Computed values

Q: What does PET-OMAD-S (machine-learned potential) give for P replacing S (site 4 of 4) in Pt5S4Se3Te3 (P1) (on 1 of 8 sublattice sites) (remark: doubtful: it includes the strain energy of another functional's geometry)?
A: The substitution energy is 0.22 eV.

Q: What does r2SCAN meta-GGA give for Sb replacing Te (site 2 of 4) in Cd7Se3Te4 (P1) (on 1 of 8 sublattice sites)?
A: The substitution energy is 1.73 eV.

Task: estimate the MACE-MPA-0 (machine-learned potential) result for Sn replacing As (9-fold site) in CaRh6As4 (P-6m2) (on 1 of 12 sublattice sites).
Answer: substitution energy 0.38 eV

Task: estimate the PET-OMat-S (machine-learned potential) result for La substituting for Sr in Sr2Au3Al6 (P31m) (1 in 6).
Answer: substitution energy -0.60 eV

Task: estimate the PET-MAD-S 1.6 (machine-learned potential) result for Ga replacing In (14-fold site) in SrCaLa2In4 (R-3m) (on 1 of 16 sublattice sites).
Answer: substitution energy 0.12 eV

Q: What does r2SCAN meta-GGA give for Zr substituting for Ta in MgTaNi2 (P4/mmm) (1 in 8)?
A: The substitution energy is -0.27 eV.

Q: What does PET-OMat-S (machine-learned potential) give for I replacing Te (site 3 of 6) in CdZn3STe3 (Pm) (on 1 of 12 sublattice sites)?
A: The substitution energy is 0.37 eV.

Q: What does r2SCAN meta-GGA give for In replacing Au (site 1 of 2) in Ba8RhAu4 (R-3m) (on 1 of 8 sublattice sites)?
A: The substitution energy is 1.04 eV.

Q: What does HSE06 hybrid DFT give for As replacing Si (site 7 of 10) in SnGeSi10 (Pmm2) (on 1 of 20 sublattice sites) (remark: doubtful: it includes the strain energy of another functional's geometry)?
A: The substitution energy is 0.51 eV.

Task: estimate the OFR2 result for P replacing N (site 2 of 2) in Ta5CN4 (P-6m2) (on 1 of 16 sublattice sites) (remark: doubtful: it includes the strain energy of another functional's geometry).
Answer: substitution energy 3.15 eV

Task: estimate the r²SCAN+rVV10 result for Au replacing Ag in Nb6PtAg (Pm-3) (on 1 of 4 sublattice sites).
Answer: substitution energy -1.24 eV

Q: What does GAM give for Lu replacing Mg in ilmenite-type MgGeO3 (on 1 of 8 sublattice sites) (remark: doubtful: it includes the strain energy of another functional's geometry)?
A: The substitution energy is 0.77 eV.

Task: estimate the r2SCAN meta-GGA result for Mn replacing Pt in Cr3Si-type Nb3Pt (on 1 of 8 sublattice sites).
Answer: substitution energy 1.73 eV

Task: estimate the TM result for Fe replacing Mo in W2MoSe2Te4 (P-6m2) (on 1 of 4 sublattice sites) (remark: doubtful: it includes the strain energy of another functional's geometry).
Answer: substitution energy 2.49 eV

Q: What does HSE06+D3(BJ) give for La replacing Sc in ScSb3S6 (P21/m) (on 1 of 4 sublattice sites) (remark: doubtful: it includes the strain energy of another functional's geometry)?
A: The substitution energy is -0.93 eV.

Q: What does r2SCAN meta-GGA give for Ba substituting for Sr in SrSi2 (R-3m) (1 in 8) (remark: doubtful: it includes the strain energy of another functional's geometry)?
A: The substitution energy is 0.20 eV.